Calculations on CsKCdCl4 (space group P21/m) with r2SCAN+rVV10 yield a quadrupole coupling size (K) of 1.52 MHz, a highest NQR line (K) of 0.817 MHz, a field gradient Vzz (Cd) of 3.23 ×10²¹ V/m² and a field gradient's asymmetry (Cd) of 0.62.
Calculations on AuCu₂La₂ (space group C2/m) with r2SCAN yield an absorption of a small sphere in water (400 to 700 nm) of 26 μm²/μm³ and an absorption of a small sphere in water (700 to 1350 nm) of 4.5 μm²/μm³.
Calculations on Au₅BaGa₃ (space group Cmcm) with r2SCAN yield a volume of 21.0 Å³/atom.
Calculations on FeHfMnZr (space group F4̄3m) with r2SCAN yield a volume of 17.5 Å³/atom.
Calculations on NbSnTiV (space group F4̄3m) with r2SCAN (remark: metallic, and in good metals electrons carry most of the heat) yield a bulk over shear modulus of 2.25, a longitudinal sound speed of 5.37 km/s, a transverse sound speed of 2.84 km/s, a mean sound speed of 3.17 km/s, a Debye temperature of 365 K and a minimum lattice thermal conductivity of 0.92 W/(m K).
Calculations on C10H14CrN2NaO8 (space group C2/c) with r2SCAN+rVV10 yield an electrons per atom (filled shells, N 2p) of 3.3, a band centre from the valence band top (filled shells, N 2p) of -5.33 eV, an electrons per atom (filled shells, H 1s) of 0.7 and a band centre from the valence band top (filled shells, H 1s) of -5.72 eV.
With r2SCAN, we obtain for FO₄SeY (space group C2/m) an electron effective mass of 1.10 m_e.
With r2SCAN, we obtain for Hf₂In (space group I4/mmm) an electrons per atom (filled shells, Hf 5d) of 3.0, a band centre from the Fermi level (filled shells, Hf 5d) of -1.79 eV, an electrons per atom (filled shells, In 5s) of 1.0, a band centre from the Fermi level (filled shells, In 5s) of -6.18 eV, an electrons per atom (filled shells, In 5p) of 2.3 and a band centre from the Fermi level (filled shells, In 5p) of -3.01 eV.